With r²SCAN, we obtain for the Ga$_{Zn}$ defect in CdZnGeSe$_{4}$ in #82 (substituted fraction x = 1/5) an a-axis lattice constant of 5.556 angstrom, a lattice constant c of 11.80 angstrom, a ⟨d⟩ from the doped site to its 4 NNs of 2.451 angstrom and a ΔV/V (per-atom volumes) of 1.130 %. Calculations on the (1 0 0) face of Mg$_{2}$In$_{5}$Bi in #55 (16.9 Å thin film) with BEEF-vdW (remark: doubtful: it includes the strain energy of another functional's geometry) yield a surface energy σ of 0.38 J/m².